HSE06 predicts that N on Ga's site in GaAl7N8 [Cm] has a trap level Et − Ev (2+/+) of 1.29 eV, a trap depth Ec − Et (2+/+) of 3.94 eV, a trap level Et − Ev (+/0) of 2.18 eV, a trap depth Ec − Et (+/0) of 3.05 eV, a trap level Et − Ev (0/−) of 2.92 eV and a trap depth Ec − Et (0/−) of 2.31 eV.
HSE06 gives the N_O defect in Zn4P6ON12 [No. 217] (remark: further charges may be stable) a trap level Et − Ev (0/−) of 0.75 eV and a trap depth Ec − Et (0/−) of 3.88 eV.
r²SCAN with HSE06 band edges gives the V_Sb defect in half-Heusler TmPtSb (remark: 4f levels left out) a trap level Et − Ev (+/0) of 0.05 eV, a trap depth Ec − Et (+/0) of 0.57 eV, a trap level Et − Ev (0/−) of 0.35 eV and a trap depth Ec − Et (0/−) of 0.26 eV.
HSE06 predicts that F on S's site in SiSeS [Cmmm] has a trap level Et − Ev (+/0) of 1.26 eV, a trap depth Ec − Et (+/0) of 1.78 eV, a trap level Et − Ev (0/−) of 1.50 eV and a trap depth Ec − Et (0/−) of 1.54 eV.
r²SCAN with HSE06 band edges gives the V_Mg defect in ordered Mg0.5Cd0.5O [No. 166] a trap level Et − Ev (−/2−) of 1.10 eV and a trap depth Ec − Et (−/2−) of 1.83 eV.
r²SCAN with HSE06 band edges predicts that the S_Zn defect in ordered Hg0.5Zn0.5S [No. 31] has a trap level Et − Ev (2+/+) of 0.02 eV, a trap depth Ec − Et (2+/+) of 1.47 eV, a trap level Et − Ev (+/0) of 0.47 eV, a trap depth Ec − Et (+/0) of 1.02 eV, a trap level Et − Ev (0/2−) of 1.17 eV and a trap depth Ec − Et (0/2−) of 0.32 eV.
DD-RSH-CAM gives O on N's site in AlN [Fm-3m] a trap level Et − Ev (+/−) of 5.98 eV and a trap depth Ec − Et (+/−) of 0.80 eV.
r²SCAN with HSE06 band edges predicts that La on Sr's site in Ruddlesden-Popper SrLa2Al2O7 [I4/mmm] (remark: further charges may be stable) has a trap level Et − Ev (+/0) of 4.35 eV and a trap depth Ec − Et (+/0) of 0.02 eV.